Calculated properties

Q: What does RPBE on r2SCAN geometries give for Cd diffusing interstitially in Ni2Si in #62 (axes b < a < c) (remark: not checked against measurements; the whole cell distorts, so it may depend on the cell's size)?
A: The Em along [010] is 1.33 eV, the migration barrier in all three dimensions is 1.52 eV and the solution energy at the highest saddle point, relative to bulk Cd is 6.14 eV.